Q: What does r²SCAN+rVV10 and r²SCAN give for ordered InTe0.5Se0.5 (space group P-6m2, No. 187) (remark: signs depend on the cell's orientation)?
A: The piezoelectric strain constant d22 is 0.4 pC/N.